Computed values

When the band of the symmetric C-H stretch of CH2 bonded to C and N (mixed with the symmetric C-H stretch of CH3 bonded to N; the lower in wavenumber of 2 such; one mode per cell) at the reacting site after the step O-H* + Hf(NEtMe)4 → O-Hf(NEtMe)3* + HNEtMe on α-cristobalite SiO2(101) with 4.9 single silanols per nm² (1.6 nm² cell) is calculated with r²SCAN+rVV10 (remark: the product may have lower forms), the average length of the bonds undergoing the stretching vibration is 1.105 Å and the Cartesian spring constant between the bonded atoms along the internuclear axis is 26.4 eV/Å².